First-principles data

## bare (001)-oriented monoclinic ZrO$_{2}$ surface, etch step *OH + *OH → *O + H2O(g) (H2O forming from OH and a neighbouring OH; once the site has reacted with 2 HF), cell area 1.07 nm²
rev-vdW-DF2//r²SCAN+rVV10 results
remark: not checked against measurements; the initial surface may have a lower form; the surface is metastable, as it has a lower form
E$_{a}$: 0.94 eV
E(TS) − E(adsorbed products): 0.06 eV

## Ge(111), with one H on each top Ge atom, etch step (*Ge)Si(OH)3 + HCl(g) → *GeH + SiCl(OH)3(g) (HCl breaking the last Si-Ge back bond), 1.25 nm² cell
r²SCAN+rVV10 results
remark: this method missed its lab check on barriers
activation barrier relative to the adsorbed reactants: 1.13 eV
E$_{TS}$ (relative to separated reactants): 0.75 eV
E(TS) − E(adsorbed products): 1.65 eV